{"compound": "In4Al2N3P3", "space_group": "Cm", "system": "neutral N vacancy (2-fold site), 36-atom cell", "method": "DFT-HSE06", "DOS within ~0.4 eV of EF [states/eV per atom]": 0.091}
{"compound": "Rb₂NaMgF₆", "space_group": "Fm3̄m", "system": "Sc-for-Mg substitution, 1 of 4 replaced", "method": "PET-OMAD-S (machine-learned potential)", "substitutional energy [eV]": -6.8}
{"compound": "La₂MnIr₃Si₄", "space_group": "C222", "system": "Al-for-Si substitution (site 3 of 3), 1 of 12 replaced", "method": "DFT-PBEsol", "a [Å]": 5.892, "lattice parameter b [Å]": 5.892, "unit-cell parameter c [Å]": 10.00, "average nearest-neighbor distance at the 5-coordinate dopant site [Å]": 2.529, "atomic volume change ΔΩ/Ω0 [%]": 0.905}
{"compound": "Y6SiS5", "space_group": "C2/m", "method": "PET-OMat-S (machine-learned potential)", "incompressibility [GPa]": 84}